r²SCAN+rVV10 run on C12H14CuN4O5 (C2) finished: per-atom electron population of the occupied N(2p) states = 3.9, VBM-referenced center of mass of the occupied N 2p partial DOS = -5.15 eV, per-atom electron population of the occupied H(1s) states = 0.6, VBM-referenced center of mass of the occupied H 1s partial DOS = -6.76 eV
DFT-r2SCAN run on Mg3Ni4Ga (I4/mmm, no. 139) finished: interband contribution to ε2 at 0.5 eV = 50, interband contribution to ε2 at 0.75 eV = 28, interband contribution to ε2 at 1 eV = 20, interband contribution to ε2 at 1.25 eV = 17, interband contribution to ε2 at 1.5 eV = 15, interband contribution to ε2 at 2 eV = 11
r²SCAN+rVV10 run on Cs4PdP2S8 (P-1, no. 2) finished: energy spacing of the two uppermost valence bands = 0.00 eV
DFT-r2SCAN run on ternary skutterudite Rh2Ge3Se3 (R-3) finished: Bader partial charge averaged over Rh sites = -0.21 e, Bader partial charge averaged over Ge sites = 0.64 e, Bader partial charge averaged over Se sites = -0.50 e
DFT-r2SCAN run on Co7Ni5 (Pmm2, no. 25) finished: Bader partial charge averaged over Co sites = 0.07 e, Bader partial charge averaged over Ni sites = -0.10 e
DFT-r2SCAN run on Sr4AgIn12 (Im-3m, no. 229) finished: stiffness coefficient c11 = 69.6 GPa, stiffness coefficient c12 = 25.8 GPa, stiffness coefficient c44 = 20.3 GPa
DFT-r2SCAN run on CaV4S8 (Cm, no. 8) finished: valence band edge splitting ΔEv between spin channels = 0.45 eV, spin splitting between the conduction band edges = 0.53 eV
r²SCAN+rVV10 run on Ba2TaO4 (I4/mmm, no. 139) finished: stiffness coefficient c11 = 206 GPa, stiffness coefficient c12 = 15.2 GPa, stiffness coefficient c13 = 6.5 GPa, stiffness coefficient c33 = 25.4 GPa, stiffness coefficient c44 = 1.5 GPa, stiffness coefficient c66 = 41.5 GPa